Simulation summary

HfF$_4$ ($\bar{1}$11), ligand transfer F* + HCl → Cl* + HF, which hands Cl to a top Hf atom (originally bonded to 6 F), periodic surface cell, 1.78 nm² in area by r²SCAN+rVV10 => length of the new Cl-Hf bond in the product 2.32 Å